Calculated properties

Task: estimate the r2SCAN result for Rh2VGe in Cmcm.
Answer: ΔEf -0.50 eV atom⁻¹

Q: What does r2SCAN give for In2Ga6Sn in P-3m1?
A: The ΔEf is 0.11 eV atom⁻¹.